Calculated properties

[HISS] (11-20)-oriented intermetallic CaPtGa surface in P-6m2, 4.3 Å film (remark: doubtful: it includes the strain energy of another functional's geometry): γ_surf = 0.93 J m⁻²
[HISS] (10-10)-oriented intermetallic Be2Re surface in P6_3/mmc, 11.3 Å film (remark: doubtful: it includes the strain energy of another functional's geometry): γ_surf = 4.20 J m⁻²
[SOGGA11] intermetallic Ti3Fe4Ga in P4/mmm, neutral Vac_Fe (8-fold site), 32-atom cell, from the pure elements (remark: doubtful: it includes the strain energy of another functional's geometry): formation energy = 0.32 eV
[DFT (PBEsol)] intermetallic Mg3TaIr4 in P4/mmm, Ni_Ir, 1 in 16: lattice parameter a = 4.369 angstrom, c lattice constant = 6.216 angstrom, mean dopant–neighbour distance over the 8 closest atoms = 2.665 angstrom, relative change in volume per atom = -0.326 %
[DFT (PBEsol)] (11-20)-oriented Nb2CN surface in P6_3/mmc, 4.7 Å film: electron work function = 3.90 eV
[r2SCAN meta-GGA] copper cobalt nickel sulfide CuCo3Ni2S8 in R3m, neutral Cu_Ni (6-fold site), 28-atom cell, from the pure elements: formation energy = 1.26 eV
[rev-vdW-DF2] (10-11)-oriented intermetallic La2Pd6Sn surface in P-3m1, 7.7 Å film: DOS within ~0.2 eV of EF = 0.499 states/eV per atom
[r²SCAN+SOC] TlSe-type InGaSe2, Sn_Ga, 1 in 8 (remark: doubtful: it includes the strain energy of another functional's geometry): ΔE_sub = 1.30 eV